First-principles data

1. monoclinic RbSc(CO3)2 in C2/c: r²SCAN formation energy -2.3 eV per atom
2. Ca2ZrTaN4 in P2/m: r²SCAN formation energy -1.6 eV per atom
3. cubic V2MoMn intermetallic in Fm-3m: r²SCAN formation energy -0.1 eV per atom
4. tetragonal Ba2Pt4AgGa3 intermetallic in P-4m2: r²SCAN formation energy -0.8 eV per atom
5. orthorhombic Au8Zn3Ga2 intermetallic in Cmmm: r²SCAN formation energy -0.1 eV per atom
6. Sc4HfZr3 in Pmn21: r²SCAN formation energy 0.0 eV per atom
7. monoclinic Co3Sb(PO4)4 in Pm: r2SCAN+U formation energy -2.0 eV per atom
8. NaCeS2 in R-3m: r²SCAN formation energy -2.1 eV per atom
9. BaCaF4 in P4/mmm: r²SCAN formation energy -4.2 eV per atom
10. monoclinic barium rhodium phosphide Ba5RhP in P21/m: r2SCAN+rVV10 formation energy -0.5 eV per atom
11. monoclinic BaPd3Bi2 intermetallic in C2/m: r²SCAN formation energy -0.6 eV per atom
12. orthorhombic La2RuIn intermetallic in Cmcm: r²SCAN formation energy -0.4 eV per atom
13. Cs10O3I4 in I4/mmm: r2SCAN+rVV10 formation energy -1.5 eV per atom
14. hexagonal zirconium aluminum telluride Zr6AlTe2 in P-62m: r²SCAN formation energy -0.6 eV per atom
15. monoclinic rubidium potassium protactinium sulfide Rb2KPaS4 in P2/m: r2SCAN+rVV10 formation energy -1.7 eV per atom
16. NaMnGe2Cl8 in P-1: r2SCAN+U+rVV10 formation energy -1.2 eV per atom
17. orthorhombic GdSeBr in Pmmn: r2SCAN+rVV10 formation energy -2.1 eV per atom
18. tetragonal magnesium palladium antimonide Mg2Pd5Sb2 in P4/mmm: r²SCAN formation energy -0.4 eV per atom
19. monoclinic Sb2Te2O7 in C2/m: r2SCAN+rVV10 formation energy -1.2 eV per atom
20. tetragonal dysprosium rhenium oxide Dy2ReO5 in I4/m: r²SCAN formation energy -3.1 eV per atom
21. rhombohedral Sc4PtCu2Al intermetallic in R-3m: r²SCAN formation energy -0.6 eV per atom
22. monoclinic Li4P2O7 (lithium pyrophosphate) in C2/c: r²SCAN formation energy -2.5 eV per atom
23. orthorhombic TiTa6W5 intermetallic in Immm: r²SCAN formation energy -0.1 eV per atom
24. rhombohedral Tl6TeO6 in R-3: r²SCAN formation energy -0.9 eV per atom
25. monoclinic potassium sodium gallium bromide K3Na2GaBr6 in C2/m: r2SCAN+rVV10 formation energy -1.7 eV per atom
26. orthorhombic C2H7N3O3 in Pna21: r2SCAN+rVV10 formation energy -0.5 eV per atom
27. tetragonal La2RhPt3Ga4 intermetallic in P-4m2: r²SCAN formation energy -1.1 eV per atom
28. monoclinic Ca8RhAg2 intermetallic in C2/m: r²SCAN formation energy -0.2 eV per atom
29. monoclinic C14H14AgN5O2 in P2/c: r2SCAN+rVV10 formation energy 0.0 eV per atom
30. rhombohedral rubidium thallium manganese chloride Rb3Tl3MnCl8 in R-3m: r2SCAN+U+rVV10 formation energy -1.7 eV per atom
31. rhombohedral calcium tin selenide CaSnSe3 in R-3: r2SCAN+rVV10 formation energy -1.1 eV per atom
32. trigonal CaCr(PO4)2 in P-3: r2SCAN+U formation energy -2.6 eV per atom